DFT results

- (100)-oriented orthorhombic RuC₂ surface in Pmmn, slab thickness = 3.8 Å: optB88-vdW work function 4.73 eV
- (110)-oriented orthorhombic TiGeSi surface in F222, slab thickness = 8.5 Å: RPBE work function 3.88 eV
- (112̄0)-oriented trigonal HfTiTaN₃ surface in P3m1, slab thickness = 7.7 Å: DFT-PBE work function 3.07 eV
- (001)-oriented rocksalt hafnium(III) nitride surface, slab thickness = 9.1 Å: revPBE work function 2.29 eV; vs expt.: HfN (Fm-3m): work function 3.7 eV
- (112̄0)-oriented trigonal CoNi₂Si₆ surface in P3̄m1, slab thickness = 7.6 Å: DFT-PBEsol work function 4.95 eV
- L10 NiCu in P4/mmm, (110) surface, 7.1 Å film: DFT-PBE work function 4.80 eV
- (110)-oriented cubic ScTaFe₂ surface in Fm3̄m, slab thickness = 8.6 Å: DFT-PBEsol (remark: doubtful) work function 4.26 eV
- (100)-oriented tetragonal Co₂HfSi₂ surface in I4/mmm, slab thickness = 3.7 Å: DFT-PBE work function 4.46 eV